Calculated properties

ZrSnS3Se (space group Cm), sheet, 2 layers by rev-vdW-DF2 => cleaving energy 0.36 J/m2